{"formula": "one V atom on free-standing monolayer 1H-MoSe2 with one Mo vacancy", "xc": "HSE06+rVV10 on r²SCAN+rVV10 geometries", "remark": "not checked against measurements; a trap on the path costs more to leave; leaving the opening costs more; this method shows no barrier at that structure", "barrier to pass through the sheet from where it lands [eV]": -0.02}
{"formula": "Al(001)/PbTiO3(001)/SrRuO3(001) capacitor, listed top to bottom, with SrO-ended SrRuO3 and tetragonal P4mm PbTiO3, in short circuit", "case": "17 cation planes thick, ending in TiO2, cubic perovskite SrRuO3 and fcc Al strained to fit the film, abrupt single-domain model, polarized away from the top interface, reached by spontaneous reversal from the opposite polarity, at the interface that the polarization points toward", "xc": "r²SCAN+rVV10", "remark": "not checked against measurements; an electrode reconstructed; the film reconstructed here", "distance from the film's outermost cations to the electrode's first plane [Å]": 1.94, "buckling of the electrode's first plane [Å]": 0.29, "Bader charge of the nearer half of the electrode [e/nm²]": -0.58, "mean Bader charge of the film's outermost O [e]": -1.29, "greatest height of the film's O beyond its outermost cations [Å]": -0.21}
{"formula": "short-circuited Pt(110)/Hf0.5Zr0.5O2(100)/Pt(110) capacitor with a tetragonal (P42/nmc) film", "case": "8 cation planes thick, ordered alloy, clamped to the polar phase's lattice, pseudocubic indices, fourfold axis in the plane along the polar phase's long axis, fcc Pt strained to fit the film, abrupt single-domain model, at the wider of its two interfaces", "xc": "r²SCAN+rVV10", "remark": "not checked against measurements; the electrode is strained by up to 5.7%; an electrode reconstructed; the film reconstructed here", "areal density of contacts from the film's O to the electrode's Pt [per nm²]": 7.6, "shortest length of contacts from the film's O to the electrode's Pt [Å]": 2.02, "mean length of contacts from the film's O to the electrode's Pt [Å]": 2.06, "areal density of contacts from the film's Hf to the electrode's Pt [per nm²]": 7.6, "shortest length of contacts from the film's Hf to the electrode's Pt [Å]": 2.73, "mean length of contacts from the film's Hf to the electrode's Pt [Å]": 3.23}
{"formula": "HfO2/SiO2/Si(001)", "case": "O atom (bonded to 2 Si at 1.64 to 1.68 Å with an angle of 140°; 5.8 Å from the defect's centre; 0.1 Å into the Si from the Si/SiO2 interface at the channel's upper face) at interstitial H (charge -1; 1.4 Å into the amorphous SiO2 from the Si/SiO2 interface at the channel's upper face) in a stack", "xc": "HSE06", "remark": "one small model of the interface", "intrinsic-atomic-orbital (IAO) charge of O (ground state) [e]": -0.89}